Calculated properties

27R-SiC [R3m] by r2SCAN → lattice thermal conductivity along a at 300 K by the Boltzmann equation in r2SCAN 398.34 W/(m K), lattice thermal conductivity along b at 300 K by the Boltzmann equation in r2SCAN 398.34 W/(m K), lattice thermal conductivity along c at 300 K by the Boltzmann equation in r2SCAN 313.68 W/(m K), free path beyond which half of the heat is carried at 300 K by the Boltzmann equation in r2SCAN 693.3 nm, mean lattice thermal conductivity with one isotope of each element at 300 K by the Boltzmann equation in r2SCAN 417.62 W/(m K), share of the heat-carrying phonons' scattering that is by four-phonon collisions at 300 K by the Boltzmann equation in r2SCAN 1.2 %; vs experimental value: SiC (4H, P63mc): thermal conductivity = 345 W/(m K) (single crystal, along c, 300 K, semi-insulating); SiC (α, P63mc): thermal conductivity = 490 W/(m K) (in the basal plane)
Ag2 Fe1 S4 Sn1 [I-4] by r2SCAN (remark: without scattering by spins) → lattice thermal conductivity along a at 300 K by the Boltzmann equation in r2SCAN 1.03 W/(m K), lattice thermal conductivity along b at 300 K by the Boltzmann equation in r2SCAN 1.03 W/(m K), lattice thermal conductivity along c at 300 K by the Boltzmann equation in r2SCAN 1.02 W/(m K), mean lattice thermal conductivity with one isotope of each element at 300 K by the Boltzmann equation in r2SCAN 1.03 W/(m K), lattice thermal conductivity in its best direction at 300 K by the Boltzmann equation in r2SCAN 1.03 W/(m K)